K6OTe2 (P-3m1) by PET-OMat-S (machine-learned potential) (remark: without LO-TO splitting) => highest Γ-point phonon frequency 272 1/cm
PbSnS2 (P4/mmm) by DFT-PBEsol => lowest q = 0 optical phonon frequency ν_opt (minus sign if imaginary) -89.21 1/cm
ZnTiF6 (Fm-3m) by DFT-PBEsol => E_f -3.01 eV atom⁻¹
MnO (Cmc21) by OFR2 => net magnetic moment μ 0.00 Bohr magnetons per atom
HfVSi2O7 (C2) by DFT-HSE06 => E_f -3.03 eV atom⁻¹
AuCd-type MoPt by HISS (remark: without LO-TO splitting) => highest Γ-point phonon frequency 239 1/cm
Ti4CN3 (Amm2) by DFT-PBEsol => DOS near E_F (about ±0.2 eV) 0.838 states/eV per atom, degree of spin polarisation around E_F 17.68 %, G_H 126.4 GPa, VRH-averaged elastic modulus E 326.7 GPa, largest atomic spin magnetic moment 0.115 μ_B, ν_VRH 0.292
MgCdO2 (R3m) by DFT-PBEsol (remark: doubtful) => ε_s 8.7